Simulation summary

Within LAK on r2SCAN geometries, an O atom (bonded to 3 Ga; 2.91 Å from the defect) at an O vacancy (charge +2; the missing O was bonded to 3 In; nearest metals In at 1.9 Å, In at 2.3 Å, In at 2.3 Å, Ga at 3.0 Å and Ga at 3.5 Å) in amorphous phase of InGaZnO4 (3 K/ps quench) (remark: such values missed their lab check; a learned potential made the glass) is found to have a C_Q(¹⁷O) of 4.77 MHz.